DFT results

Task: estimate the DFT-HSE06 result for a N-for-O substitution (N(O)) (3-fold site) in rhombohedral ZnMn2SnO6 (R3, no. 146) (1 out of 24) (remark: doubtful).
Answer: calculated largest energy gap near the Fermi level 0.443 eV